{"compound": "clean CoSi2(111) surface with Si–Co–Si trilayer termination", "system": "surface Co atom (bonded to 7 Si, and to Si of the adsorbate; 0.6 Å below the adsorbate-free surface's top heavy atom) beside intact adsorbed SiH2, coverage 0.91 per nm²", "method": "RPBE ΔSCF on r2SCAN+rVV10 geometries", "remark": "its lab check passed, but had no case like this; its calibration, in a metal, may not carry over", "Co 2p3/2 core-electron binding energy (CEBE) from E_F on a scale anchored to one measured line [eV]": 778.49}